- cubic Si [No. 227], substitutional W on the Si site at the 30° Shockley partial dislocation, Burgers vector 1/6⟨112⟩, line along ⟨110⟩, glide plane (111), core structure: glide set, with its core atoms paired along the line, one defect per 15.4 Å of line: HSE06 on r2SCAN geometries (remark: the same calculation in r2SCAN missed its lab check) segregation energy to the dislocation for charge state 0, sign chosen so that positive means attraction 0.51 eV, segregation energy to the dislocation for charge state -1, sign chosen so that positive means attraction 0.78 eV
- SiC [F-43m], Sc on Si's site at the Si core of the Lomer edge dislocation, Burgers vector 1/2⟨110⟩, line along ⟨110⟩, glide plane (001), core structure: 5/7 ring, one defect per 12.3 Å of line: dielectric-dependent r2SCAN hybrid on r2SCAN geometries (remark: the same calculation in r2SCAN missed its lab check in Si; the crystal between the cell's cores is strongly sheared) segregation energy to the dislocation for charge state -1, sign chosen so that positive means attraction 2.26 eV
- cubic GaAs [No. 216], substitutional B on the Ga site at the Ga-core 90° Shockley partial, Burgers vector 1/6⟨112⟩, line along ⟨110⟩, glide plane (111), core structure: glide set, with the double-period reconstruction, one defect per 16.0 Å of line: HSE06 on r2SCAN geometries (remark: the same calculation in r2SCAN missed its lab check in Si) segregation energy to the dislocation for charge state 0, sign chosen so that positive means attraction 0.48 eV